Calculated properties

When AgCuAs2S2 (space group Pmn21) (-3% (010) biaxial strain) is calculated with SevenNet-0 (machine-learned potential), the volume per atom is 21.3 Å^3/atom.